Simulation summary

At the PBEsol level, an Y3AsS2(11-20) slab (space group P-3m1) (7.9 Å slab) shows a DOS within ~0.2 eV of E_F of 0.517 states/eV per atom. At the PBEsol level, IrPtGe4 (space group I4_1/amd) shows a bulk modulus B_0 of 147 GPa. At the HSE06 level, perovskite LaZrNO2 shows an a-axis lattice constant of 5.762 Å, a lattice parameter b of 8.470 Å and a unit-cell edge length c of 5.726 Å. At the LDA level, an InBiTe2(11-20) slab (space group R-3m) (9.0 Å slab) shows a calculated minimum direct band gap of 0.427 eV. According to HSE06, Mn incorporated on the Cr sublattice in La2CrAl3 (space group P6_3/mmc) (1 out of 6) (remark: doubtful: it includes the strain energy of another functional's geometry) has a substitutional energy of -0.21 eV. According to HISS, a Ru3RhAl4(100) slab (space group I4/mmm) (8.4 Å slab) has a work function φ of 4.89 eV. According to r2SCAN, a neutral vacant H site in Cs2PdH2 (space group Pnnm) (pure-element reservoirs, 30-atom supercell) has a ΔE_f of 1.38 eV. At the r²SCAN+SOC level, a neutral C interstitial in Sc3Ru2Au (space group P4/mmm) (24-atom cell) shows a DOS within ~0.4 eV of E_F of 0.400 states/eV per atom. According to PBEsol, a neutral In vacancy (site 3 of 8) in In8P3As5 (space group R3m) (48-atom cell) has a highest spin moment of any atom of 0.184 μB. At the r²SCAN+SOC level, Tl incorporated on the In sublattice (site 1 of 5) in Ca3In12Sn (space group P4/mmm) (1 out of 24) shows a DOS within ~0.4 eV of E_F of 0.454 states/eV per atom. At the PBEsol level, a MnAl5(10-10) slab (space group P6_322) (4.1 Å slab) shows a DOS within ~0.2 eV of E_F of 0.618 states/eV per atom, a spin polarization ratio near the Fermi energy of -34.81 % and a highest spin moment of any atom of 2.418 μB. At the PBEsol+DMFT level, the (110) surface of CoNi3Al3 (space group Imm2) (10.5 Å film) shows a largest paramagnetic-state d-shell local moment at long times of 0.812 μB, a largest unscreened (instantaneous) d-shell local moment of 1.563 μB and a quasiparticle mass enhancement 1/Z of 1.864. At the rVV10 level, a neutral Nb-on-Te antisite (site 1 of 2) in NbW3Se6Te2 (space group P3m1) (36-atom cell) shows a DOS within ~0.4 eV of E_F of 0.382 states/eV per atom. According to r2SCAN, Hg incorporated on the Tl sublattice in GdTlSe2 (space group R-3m) (1 out of 7) (remark: doubtful) has a total magnetization of the cell of 49 μB and a highest spin moment of any atom of 7.022 μB. At the r2SCAN level, Nb3Co8Al (space group Pmmm) (remark: doubtful) shows a spin polarization ratio near the Fermi energy of -40.94 % and a highest spin moment of any atom of 1.287 μB. At the r2SCAN level, a NiCo2Ge2(11-20) slab (space group P-6m2) (3.9 Å slab) (remark: not the ground state; doubtful) shows a spin polarization ratio near the Fermi energy of -4.91 %. At the LDA level, O incorporated on the F sublattice in RbScHgF6 (space group P312) (16.7% O-doped) shows a calculated energy gap between occupied and unoccupied states of 0.133 eV. At the OFR2 level, Bi incorporated on the Sn sublattice (8-fold site) in Hf5Sn4 (space group P6_3/mcm) (1 out of 16) (remark: doubtful: it includes the strain energy of another functional's geometry) shows a substitutional energy of 0.64 eV. At the rev-vdW-DF2 level, Al2Si2P3Br3 (space group P31m) shows a volume per atom of 26.6 Å^3/atom. According to PBEsol, a neutral vacant Sc site (site 1 of 4) in YSc4InN6 (space group P3m1) (36-site supercell) (remark: doubtful: the moment doesn't fit the electron count, so bands are partly filled on this k-mesh) has a total magnetization of the cell of 1.839 μB and a highest spin moment of any atom of 0.364 μB. According to r²SCAN+rVV10, Ti4IrCo (space group P4/mmm) has a DOS within ~0.2 eV of E_F of 0.581 states/eV per atom, a spin polarization ratio near the Fermi energy of 3.53 % and a highest spin moment of any atom of 1.228 μB. At the PBEsol0 level, BiAs3S6 (space group P2_1/m) shows a calculated largest gap near E_F of 1.907 eV and a calculated energy gap between occupied and unoccupied states of 1.907 eV. According to MACE-MPA-0 (machine-learned potential), Cs3RbPd2H4 (space group Amm2) has a highest Γ-point phonon frequency of the simulation cell of 1660 cm-1 and a mixing energy relative to Cs2PdH2 and Rb2PdH2 in the I4/mmm structure of 3.551 meV atom⁻¹. At the r²SCAN+D3(BJ) level, Cl incorporated on the Te sublattice in Zr4S2Se5Te (space group P3m1) (1 out of 4) shows a DOS within ~0.4 eV of E_F of 0.228 states/eV per atom.